DFT results

monoclinic (P21/c) Hf0.5Zr0.5O2 with Ti on 6.25% of the cation sites (clamped to the polar phase's (001) plane at +3% biaxial strain, in its own lowest orientation, one quasi-random Hf15Zr15Ti2O64 cell) was studied in r2SCAN+rVV10, where its monoclinic angle equals 99.5 degrees, its volume per cation site equals 34.94 Å³ and its mean in-plane stress (positive if tensile) equals 3.9 GPa.
m-phase HfO2 (space group P21/c) with 12.5% Ce on the cation sublattice in a clustered, adjacent-site configuration (no applied stress or strain, modeled with a Hf28Ce4O64 cell) was studied in r2SCAN+rVV10, where its monoclinic angle equals 98.9 degrees and its volume per cation site equals 35.32 Å³.
Within r2SCAN+rVV10, ZrO2 in the monoclinic P21/c phase with cation-site fractions of 6.25% La and 6.25% Gd and a compensating O-site vacancy fraction of 3.12% (fully relaxed, single Zr28La2Gd2O62 SQS) is found to have a monoclinic angle of 97.7 degrees and a volume per cation site of 35.94 Å³.
oxygen-deficient m-ZrO2, S.G. P21/c, 4.69% of the oxygen sublattice vacant without charge compensation (no applied stress or strain, modeled with a Zr32O61 cell) was studied in r2SCAN+rVV10, where its monoclinic angle equals 98.9 degrees and its volume per cation site equals 34.83 Å³.
Sr-doped monoclinic HfO2 (P21/c) with Sr on 3.12% of cation sites and charge-compensating vacancies on 1.56% of O sites (epitaxial constraint: polar phase (001), biaxial strain -2%, orientation of lowest energy for this phase, 1 SQS, Hf31SrO63) was studied in r2SCAN+rVV10, where its monoclinic angle equals 97.9 degrees, its volume per cation site equals 33.46 Å³ and its mean in-plane stress (positive if tensile) equals -9.7 GPa.
Within r2SCAN+rVV10, Sn-doped m-ZrO2 (P21/c), 3.12 cat% Sn (fully relaxed, single Zr31SnO64 SQS) is found to have a monoclinic angle of 99.1 degrees and a volume per cation site of 35.02 Å³.
Within r2SCAN+rVV10, Nd-doped monoclinic HfO2 (P21/c) with Nd on 6.25% of cation sites and charge-compensating vacancies on 1.56% of O sites (fully relaxed, single Hf30Nd2O63 SQS) is found to have a monoclinic angle of 98.9 degrees and a volume per cation site of 34.74 Å³.
Ge-doped m-Hf0.5Zr0.5O2 (P21/c), 6.25 cat% Ge (epitaxial constraint: polar phase (001), biaxial strain -3%, orientation of lowest energy for this phase, 1 SQS, Hf15Zr15Ge2O64) was studied in r2SCAN+rVV10, where its monoclinic angle equals 97.2 degrees, its volume per cation site equals 33.34 Å³ and its mean in-plane stress (positive if tensile) equals -11.0 GPa.
B-doped monoclinic HfO2 (P21/c) with B on 6.25% of cation sites and charge-compensating vacancies on 1.56% of O sites (fully relaxed, single Hf30B2O63 SQS) was studied in r2SCAN+rVV10, where its monoclinic angle equals 99.3 degrees and its volume per cation site equals 34.25 Å³.
Within r2SCAN+rVV10, monoclinic (P21/c) ZrO2 with Si on 6.25% of the cation sites and Ti on 6.25% of the cation sites (stress-free, one quasi-random Zr28Si2Ti2O64 cell) (remark: the monoclinic phase is strongly distorted) is found to have a monoclinic angle of 97.7 degrees and a volume per cation site of 34.45 Å³.
monoclinic (P21/c) HfO2 with Al on 6.25% of the cation sites and F on 3.12% of the anion sites (stress-free, one quasi-random Hf30Al2O62F2 cell) was studied in r2SCAN+rVV10, where its monoclinic angle equals 99.0 degrees and its volume per cation site equals 34.05 Å³.
Within r2SCAN+rVV10, ZrO2 in the monoclinic P21/c phase with cation-site fractions of 6.25% La and 6.25% Y and a compensating O-site vacancy fraction of 3.12% (fully relaxed, single Zr28La2Y2O62 SQS) is found to have a monoclinic angle of 97.6 degrees and a volume per cation site of 35.83 Å³.
Ca-doped monoclinic HfO2 (P21/c) with Ca on 9.38% of cation sites and charge-compensating vacancies on 4.69% of O sites (fully relaxed, single Hf29Ca3O61 SQS) was studied in r2SCAN+rVV10, where its monoclinic angle equals 98.7 degrees and its volume per cation site equals 34.82 Å³.
Within r2SCAN+rVV10, monoclinic (P21/c) ZrO2 with La on 12.5% of the cation sites and compensating vacancies on 3.12% of the O sites, with the dopants filling adjacent cation planes in turn, normal to the polar phase's c axis (stress-free, Zr28La4O62 cell) is found to have a monoclinic angle of 97.8 degrees and a volume per cation site of 36.17 Å³.
Sc,F-codoped monoclinic HfO2 (P21/c) with Sc on 12.5% of cation sites and F on 6.25% of anion sites (fully relaxed, single Hf28Sc4O60F4 SQS) was studied in r2SCAN+rVV10, where its monoclinic angle equals 99.4 degrees and its volume per cation site equals 34.32 Å³.
Sc-doped monoclinic Hf0.5Zr0.5O2 (P21/c) with Sc on 12.5% of cation sites and charge-compensating vacancies on 3.12% of O sites (epitaxial constraint: polar phase (001), biaxial strain -2%, orientation of lowest energy for this phase, 1 SQS, Hf14Zr14Sc4O62) was studied in r2SCAN+rVV10, where its monoclinic angle equals 98.0 degrees, its volume per cation site equals 33.54 Å³ and its mean in-plane stress (positive if tensile) equals -10.3 GPa.
Mn-doped monoclinic HfO2 (P21/c) with Mn on 9.38% of cation sites and charge-compensating vacancies on 4.69% of O sites (fully relaxed, single Hf29Mn3O61 SQS) was studied in r2SCAN+rVV10, where its monoclinic angle equals 99.1 degrees, its volume per cation site equals 34.25 Å³ and its net spin moment of the cell (from a start with parallel spins) equals 15 μB.
Within r2SCAN+rVV10, Ni-doped monoclinic Hf0.5Zr0.5O2 (P21/c) with Ni on 9.38% of cation sites and charge-compensating vacancies on 4.69% of O sites (fully relaxed, single Zr15Hf14Ni3O61 SQS) is found to have a monoclinic angle of 99.5 degrees, a volume per cation site of 34.53 Å³ and a net spin moment of the cell (from a start with parallel spins) of 6 μB.
Within r2SCAN+rVV10, monoclinic (P21/c) HfO2 with Ti on 6.25% of the cation sites (clamped to the polar phase's (001) plane at -2% biaxial strain, in its own lowest orientation, one quasi-random Hf30Ti2O64 cell) is found to have a monoclinic angle of 98.0 degrees, a volume per cation site of 32.98 Å³ and a mean in-plane stress (positive if tensile) of -9.7 GPa.
Within r2SCAN+rVV10, Mg-doped monoclinic ZrO2 (P21/c) with Mg on 3.12% of cation sites and charge-compensating vacancies on 1.56% of O sites (epitaxial constraint: polar phase (001), biaxial strain -1%, orientation of lowest energy for this phase, 1 SQS, Zr31MgO63) is found to have a monoclinic angle of 98.3 degrees, a volume per cation site of 34.40 Å³ and a mean in-plane stress (positive if tensile) of -5.1 GPa.
Sm-doped monoclinic Hf0.5Zr0.5O2 (P21/c) with Sm on 18.8% of cation sites and charge-compensating vacancies on 4.69% of O sites (fully relaxed, single Hf13Zr13Sm6O61 SQS) was studied in r2SCAN+rVV10, where its monoclinic angle equals 98.2 degrees and its volume per cation site equals 36.09 Å³.
(Y, Nb) co-doped monoclinic ZrO2 (P21/c) with 12.5% Y and 12.5% Nb on the cation sites (fully relaxed, single Zr24Y4Nb4O64 SQS) was studied in r2SCAN+rVV10, where its monoclinic angle equals 98.9 degrees and its volume per cation site equals 35.19 Å³.
Within r2SCAN+rVV10, Ce-doped m-ZrO2 (P21/c), 6.25 cat% Ce (epitaxial constraint: polar phase (001), biaxial strain +1%, orientation of lowest energy for this phase, 1 SQS, Zr30Ce2O64) is found to have a monoclinic angle of 98.8 degrees, a volume per cation site of 35.64 Å³ and a mean in-plane stress (positive if tensile) of 3.1 GPa.
Sc-doped monoclinic HfO2 (P21/c) with 6.25% of cation sites doped, charge-compensating O vacancies on 1.56% of O sites and uncompensated O vacancies on a further 3.12% (fully relaxed, single Hf30Sc2O61 SQS) was studied in r2SCAN+rVV10, where its monoclinic angle equals 99.2 degrees and its volume per cation site equals 34.12 Å³.